Computed values

HSE06 hybrid DFT gives CaPdH6 (space group R-3m, no. 166) (remark: without LO-TO splitting) a top zone-centre optical mode of 2072 cm^-1. DFT (PBEsol) predicts that Au5InGe (space group P4/mmm, no. 123) has an average DOS within approximately ±0.2 eV of the Fermi level of 0.333 states/eV per atom.